First-principles data

Ca2FeB2O6 (P21/c)
functional: DFT-r2SCAN
largest spin moment on one atom: 3.640 μB

tetragonal GdLaB12 (No. 123)
functional: PBE+U
largest spin moment on one atom: 6.890 μB

rhombohedral CsMnAs3O9 (No. 146)
functional: PBE+U
largest spin moment on one atom: 4.620 μB

cubic Co2FeSn (No. 225), same cell size and shape as Os2FeSn
functional: DFT-PBEsol
largest spin moment on one atom: 3.093 μB

cubic Ba4NbV6O16 (No. 217)
functional: DFT-r2SCAN
largest spin moment on one atom: 1.720 μB

monoclinic MnFeGa2F10 (No. 12), +3% equibiaxial strain in (001)
functional: DFT-r2SCAN
largest spin moment on one atom: 4.129 μB

monoclinic Hf2TiVO8 (No. 10)
functional: WC
largest spin moment on one atom: 0.978 μB

TiReS2Se2 (P-6m2), -2.25% biaxial strain in the (0001) plane
functional: PBE+D3(BJ)
remark: doubtful
largest spin moment on one atom: 0.118 μB

RbMnHg3F9 (P-6c2)
functional: DFT-r2SCAN
largest spin moment on one atom: 4.560 μB

hexagonal Ni4OF6 (No. 186)
functional: PBE+U
largest spin moment on one atom: 1.850 μB

cubic SrMn3Ni4O12 (No. 204)
functional: DFT-r2SCAN
largest spin moment on one atom: 3.760 μB

cubic V4Ni4SnSi3 (No. 215), ε_[111] = -2.4%, uniaxial
functional: DFT (LDA)
largest spin moment on one atom: 1.051 μB

CaTlFeF6 (P-31c)
functional: PBE+U
largest spin moment on one atom: 4.420 μB

WV2MoO10, isolated sheet, +1% in-plane biaxial strain
functional: DFT-PBE
largest spin moment on one atom: 0.891 μB
energy relative to the unstrained cell: 0.241 meV/atom
mean in-plane stress, positive in tension: 0.251 N/m

trigonal Ti2ReMoS8 (No. 156)
functional: DFT-r2SCAN
remark: doubtful: the run may have ended in a false, metastable or unconverged electronic or spin state
largest spin moment on one atom: 0.012 μB

tetragonal Ni2SeO (No. 123), external pressure of 2.5 GPa
functional: DFT-PBEsol
remark: doubtful
largest spin moment on one atom: 0.000 μB